Calculated properties

At the r²SCAN level, Sc₄RuIr₂ (No. 166) shows a mean ε2 over 800–2500 nm (interband only, no Drude term) of 44. According to r²SCAN, U2Cu4As5 (I4/mmm) has a plasma energy ħω_p of 2.86 eV, a Fermi-surface rms average of vF of 3.48 ×10⁵ m/s, a product of resistivity and mean free path of 23.0 ×10⁻¹⁶ Ω m², a smallest intraband plasma frequency of 0.98 eV, a maximum Drude plasma frequency of 3.43 eV and a ρλ product along the best axis of 16.3 ×10⁻¹⁶ Ω m².